Al3PAs2 (P63mc), -2% uniaxial strain along [1-100]
functional: PET-OMAD-S+D3(BJ) (machine-learned potential)
strain-induced change in total energy: 2.676 meV per atom
applied uniaxial stress (σ > 0 for tension): -2.006 GPa

monoclinic La4S2TeSeH4 (No. 12), +2.4% biaxial strain in the (001) plane, other dimensions held
functional: DFT (PBEsol)
strain-induced change in total energy: 12.24 meV per atom
direction-averaged in-plane stress σip (positive for tension): 4.091 GPa

tetragonal TiGeO4 (No. 119), -3% biaxial strain in the (001) plane, other dimensions held
functional: PET-OMat-S (machine-learned potential)
strain-induced change in total energy: 30.03 meV per atom
direction-averaged in-plane stress σip (positive for tension): -15.26 GPa

monoclinic Hg2Cd4S3TeSe2 (No. 8), -3.6% biaxial strain in the (001) plane
functional: DFT (r2SCAN)
strain-induced change in total energy: 19.16 meV per atom
direction-averaged in-plane stress σip (positive for tension): -3.060 GPa

MgSiO3 post-perovskite, +2% uniaxial strain along [010], other dimensions held
functional: rigid-ion Morse (force field)
strain-induced change in total energy: 4.040 meV per atom
applied uniaxial stress (σ > 0 for tension): 7.321 GPa

η-Sn4Au (No. 68), -1.6% biaxial strain in the (010) plane
functional: SevenNet-l3i5 (machine-learned potential)
strain-induced change in total energy: 1.225 meV per atom
direction-averaged in-plane stress σip (positive for tension): -0.468 GPa

rocksalt TaC, -1.6% biaxial strain in the (110) plane
functional: DFT (PBEsol)
remark: doubtful
strain-induced change in total energy: 12.10 meV per atom

monoclinic Y2H2SeS3 (No. 6), +0.75% uniaxial strain along [010]
functional: vdW-DF3-opt1
strain-induced change in total energy: 0.250 meV per atom
applied uniaxial stress (σ > 0 for tension): 0.551 GPa

rhombohedral scandium gallium zinc oxide (ScGaZnO4) (No. 160), +1.5% biaxial strain in the (0001) plane, other dimensions held
functional: rVV10
strain-induced change in total energy: 5.492 meV per atom
direction-averaged in-plane stress σip (positive for tension): 5.341 GPa

hexagonal CdHOBr (No. 186), +1.5% biaxial strain in the (0001) plane
functional: SevenNet-0+D3(BJ) (machine-learned potential)
strain-induced change in total energy: 1.817 meV per atom
direction-averaged in-plane stress σip (positive for tension): 1.158 GPa

monoclinic scandium tantalum oxide (ScTaO4) (No. 15), -1.2% biaxial strain in the (001) plane
functional: PET-OMat-S+D3(BJ) (machine-learned potential)
strain-induced change in total energy: 2.396 meV per atom
direction-averaged in-plane stress σip (positive for tension): -3.012 GPa

CdZnSnSe4 (I-4), +2% biaxial strain in the (001) plane, other dimensions held
functional: PET-MAD-S 1.6 (machine-learned potential)
strain-induced change in total energy: 4.783 meV per atom
direction-averaged in-plane stress σip (positive for tension): 1.328 GPa

Sr4Sb2O (I4mm), +2.4% biaxial strain in the (001) plane
functional: DFT (r2SCAN)
strain-induced change in total energy: 9.580 meV per atom
direction-averaged in-plane stress σip (positive for tension): 2.048 GPa

chalcopyrite ZnGeP2 (No. 122), +2.4% biaxial strain in the (001) plane
functional: DFT (PBEsol)
strain-induced change in total energy: 8.305 meV per atom
direction-averaged in-plane stress σip (positive for tension): 2.940 GPa

tetragonal AuRaSeF (No. 129), -0.5% biaxial strain in the (110) plane
functional: DFT (PBEsol)
strain-induced change in total energy: 0.188 meV per atom
direction-averaged in-plane stress σip (positive for tension): -0.273 GPa

wurtzite AlN (P63mc), -3.6% biaxial strain in the (10-10) plane, other dimensions held
functional: MEAM (force field)
strain-induced change in total energy: 47.85 meV per atom
direction-averaged in-plane stress σip (positive for tension): -21.97 GPa

cubic Si (No. 206), +1.5% biaxial strain in the (110) plane
functional: DFT (PBEsol)
strain-induced change in total energy: 4.946 meV per atom
direction-averaged in-plane stress σip (positive for tension): 2.934 GPa

tetragonal ZnGeN2 (No. 122), +1% biaxial strain in the (001) plane
functional: DFT-LDA
strain-induced change in total energy: 1.643 meV per atom
direction-averaged in-plane stress σip (positive for tension): 2.329 GPa

wurtzite-derived Mg2PN3, +1% uniaxial strain along [001], other dimensions held
functional: MACE-MPA-0 (machine-learned potential)
strain-induced change in total energy: 0.736 meV per atom
applied uniaxial stress (σ > 0 for tension): 2.150 GPa

AgCu5 (P4/mmm), -1.5% uniaxial strain along [110]
functional: DFT (r2SCAN)
remark: doubtful: the k-mesh, or the interpolation on it, may be too coarse
strain-induced change in total energy: 0.878 meV per atom
applied uniaxial stress (σ > 0 for tension): -0.511 GPa

monoclinic cesium potassium lithium phosphide (Cs3KLi2P2) (No. 6), +3.38% shear strain between [001] and [010]
functional: BEEF-vdW
strain-induced change in total energy: 0.767 meV per atom
shearing stress (τ): 0.192 GPa

InS (R-3m), -3% biaxial strain in the (0001) plane
functional: DFT-LDA
strain-induced change in total energy: 14.22 meV per atom
direction-averaged in-plane stress σip (positive for tension): -3.171 GPa

CaBi2HfO6 (R3), -1.2% biaxial strain in the (0001) plane
functional: MACE-MPA-0 (machine-learned potential)
strain-induced change in total energy: 3.147 meV per atom
direction-averaged in-plane stress σip (positive for tension): -2.766 GPa

rhombohedral MgCN2 (No. 166), +1% biaxial strain in the (11-20) plane, other dimensions held
functional: mBEEF
strain-induced change in total energy: 1.440 meV per atom
direction-averaged in-plane stress σip (positive for tension): 3.223 GPa